Simulation summary

| Compound | Space group | System | Functional | Remark | Result |
|---|---|---|---|---|---|
| Y2SiS | P4/mmm | using the Y2SiSe cell parameters | r2SCAN | - | ⟨dNN⟩ 2.896 angstrom; average S-site bond length (6 nearest neighbors) 2.904 angstrom |
| GeSi5 | I-4m2 | P = 2 GPa | PBEsol | without LO-TO splitting | maximum zone-center phonon frequency (no LO-TO splitting) 507 cm-1 |